Calculated properties

GdGa6 (P4/nbm) was studied in r²SCAN, where its nearest-neighbour spacing d(Ga–Ga) equals 2.43 Å and its shortest Gd–Ga bond length equals 3.08 Å.

Within r²SCAN, Ti4Ru3Ir (Pmmm) is found to have a shortest Ti–Ru bond length of 2.63 Å and a shortest Ti–Ir bond length of 2.66 Å.